Simulation summary

Calculations on a B dopant on a C site (B<sub>C</sub>) (site 2 of 2) in hexagonal Nb<sub>7</sub>C<sub>3</sub>N<sub>4</sub> [P-6m2] (doped with 16.7% boron) with GGA-PBEsol yield an average DOS within approximately ±0.4 eV of the Fermi level of 0.474 states/eV per atom.
With MACE-MPA-0 (machine-learned potential), we obtain for LaAg8Te6 [R-3] an atomic volume of 28.9 Å3/atom.
With AM05, we obtain for a Sr dopant on a La site (Sr<sub>La</sub>) in monoclinic La<sub>2</sub>C<sub>2</sub>N<sub>4</sub>O [C2/c] (1 out of 8) (remark: doubtful: it includes the strain energy of another functional's geometry) a substitution energy E<sub>sub</sub> of 2.78 eV.
With HISS, we obtain for the (100) surface of ZrMoO4 [Cmmm] (6.7 Å film) a magnetization M of 0.33 μB/atom.
With HSE, we obtain for cubic MnCs<sub>2</sub>Cl<sub>6</sub> [Fm-3m] a maximum spin magnetic moment on a single atom of 3.243 Bohr magnetons.
Calculations on a neutral Si-site vacancy in Rh2SrSiGe [#107] (calculated in a cell of 25 atoms) with GGA-PBEsol yield an average DOS within approximately ±0.4 eV of the Fermi level of 0.417 states/eV per atom.
Calculations on a neutral Se-on-S antisite (site 5 of 5) in Pb5SnS5Se [Pm] (24-atom cell) with LC-ωPBE yield a computed widest gap in the density of states around E<sub>F</sub> of 4.200 eV and a computed HOMO-LUMO energy gap ΔE<sub>HL</sub> of 4.200 eV.
Calculations on Bi substituting for Sn in SrSn2 [P-3m1] (1 in 18) with r2SCAN+SOC (remark: doubtful: it includes the strain energy of another functional's geometry) yield a substitution energy E<sub>sub</sub> of 0.66 eV.
Calculations on a (100) surface slab of CoRh<sub>2</sub>W (~8 Å slab cut parallel to {0001} of the hexagonal parent structure, with Cu occupying the outermost Co sites) with LDA yield a vacuum work function of 5.23 eV.
With revPBE0, we obtain for triclinic Ga<sub>3</sub>InPAs<sub>3</sub> [P1] a computed widest gap in the density of states around E<sub>F</sub> of 1.792 eV and a computed HOMO-LUMO energy gap ΔE<sub>HL</sub> of 1.792 eV.
Calculations on a Br dopant on a Te site (Br<sub>Te</sub>) (3-fold site) in Chevrel-phase Mo<sub>3</sub>Te<sub>4</sub> (1 out of 16) with SevenNet-l3i5 (machine-learned potential) yield a substitution energy E<sub>sub</sub> of -0.59 eV.
With MS1, we obtain for monoclinic Cd<sub>3</sub>MgS<sub>3</sub>Se [Cm] an electron effective mass m* of 0.18 m₀.